Simulation summary

[r²SCAN+D4] Hg7SeTe6 [Cm], neutral V_Te defect (site 1 of 6), 42-atom cell, from the pure elements (remark: doubtful: it includes the strain energy of another functional's geometry): defect formation enthalpy ΔH_f = 1.77 eV
[HSE06 hybrid DFT] AuIr2La3Mg3 [P31m], neutral Mg_Ir defect, 27-atom cell, from the pure elements (remark: doubtful: it includes the strain energy of another functional's geometry): defect formation enthalpy ΔH_f = 2.32 eV
[r2SCAN meta-GGA] CSb3Zr5 [P6_3/mcm], neutral V_Zr defect (17-fold site), 36-atom cell, from the pure elements: defect formation enthalpy ΔH_f = 2.58 eV
[r²SCAN+rVV10] MnNbRh6 [P4/mmm], neutral Rh_Mn defect, 32-atom cell, from the pure elements (remark: doubtful: it includes the strain energy of another functional's geometry): defect formation enthalpy ΔH_f = 1.15 eV
[PET-OMat-S (machine-learned potential)] SrPd2Ga3 [P6/mmm], neutral Ga vacancy, 36-atom cell, from the pure elements: defect formation enthalpy ΔH_f = 0.99 eV
[r²SCAN+D3(BJ)-ATM] HfMgO6Y2 [R3], neutral Hf_i defect, 40-atom cell, from the pure elements (remark: doubtful: it includes the strain energy of another functional's geometry): defect formation enthalpy ΔH_f = 6.26 eV
[rVV10] Cl6MgMn2 [C2/m], neutral V_Cl defect (next to 3 Mn), 36-atom cell, from the pure elements (remark: not the ground state): defect formation enthalpy ΔH_f = 3.73 eV
[BEEF-vdW] Ca2Ge3Ir4Zn [P-4m2], neutral V_Ca defect, 30-atom cell, from the pure elements (remark: doubtful: it includes the strain energy of another functional's geometry): defect formation enthalpy ΔH_f = 3.22 eV
[GGA-PBEsol] BiInOSc4 [P2_1/m], neutral V_Sc defect (site 3 of 3), 28-atom cell, from the pure elements (remark: doubtful: it relaxed to a cell whose proportions differ from the given one's by over 8%): defect formation enthalpy ΔH_f = 1.11 eV
[GGA-PBEsol] MgPb7Se8 [P-1], neutral Se vacancy (site 2 of 4), 32-atom cell, from the pure elements: defect formation enthalpy ΔH_f = 2.23 eV
[MS-PBEl] MnO6Y2Zn [C2/m], neutral V_Zn defect, 40-atom cell, from the pure elements (remark: doubtful: it includes the strain energy of another functional's geometry): defect formation enthalpy ΔH_f = 4.62 eV
[GGA-PBEsol] BCo2RuZr [P4/mmm], neutral Ru_Co defect, 30-atom cell, from the pure elements: defect formation enthalpy ΔH_f = 0.15 eV
[MACE-MPA-0 (machine-learned potential)] RbNaO [P4/nmm], neutral Na vacancy, 24-atom cell, from the pure elements: defect formation enthalpy ΔH_f = 1.01 eV
[MACE-MPA-0 (machine-learned potential)] Mg4La5Al [P4/mmm], neutral Al-on-Mg antisite (14-fold site), 40-atom cell, from the pure elements: defect formation enthalpy ΔH_f = -0.49 eV
[r2SCAN meta-GGA] InIrO8Sc2 [Cmmm], neutral V_O defect (next to 1 In and 2 Sc), 24-atom cell, from the pure elements: defect formation enthalpy ΔH_f = 1.17 eV
[r²SCAN+SOC] Al3AuCa3Ge2 [P31m], neutral Al_Ca defect, 27-atom cell, from the pure elements (remark: doubtful: it includes the strain energy of another functional's geometry): defect formation enthalpy ΔH_f = 2.40 eV
[rVV10] Ag8Ni [I4/mmm], neutral H_i defect, 27-atom cell, from the pure elements (remark: doubtful: it includes the strain energy of another functional's geometry): defect formation enthalpy ΔH_f = 0.35 eV
[PET-MAD-S 1.6 (machine-learned potential)] AuCa2Sr [P4/mmm], neutral V_Sr defect, 32-atom cell, from the pure elements: defect formation enthalpy ΔH_f = 0.39 eV
[MACE-MPA-0 (machine-learned potential)] Ge7S3Se2Te2 [Cm], neutral Se_Te defect (site 2 of 2), 42-atom cell, from the pure elements: defect formation enthalpy ΔH_f = -0.29 eV
[r2SCAN meta-GGA] Ag3AuS2 [C2/c], neutral Ag vacancy (12-fold site), 24-atom cell, from the pure elements: defect formation enthalpy ΔH_f = 0.57 eV
[r2SCAN meta-GGA] MgSeTe7Zn7 [Cm], neutral Te_i defect, 32-atom cell, from the pure elements: defect formation enthalpy ΔH_f = 2.72 eV
[GGA-PBEsol] As3Ba2Cd2 [C2/m], neutral V_As defect (8-fold site), 42-atom cell, from the pure elements: defect formation enthalpy ΔH_f = 1.63 eV
[SCAN+rVV10] Sb2Ti6V [P-62m], neutral Vac_Ti defect (13-fold site), 27-atom cell, from the pure elements (remark: doubtful: it includes the strain energy of another functional's geometry): defect formation enthalpy ΔH_f = 2.46 eV
[r2SCAN meta-GGA] MnO4Pd [P2_1/c], neutral V_Pd defect, 36-atom cell, from the pure elements: defect formation enthalpy ΔH_f = 5.58 eV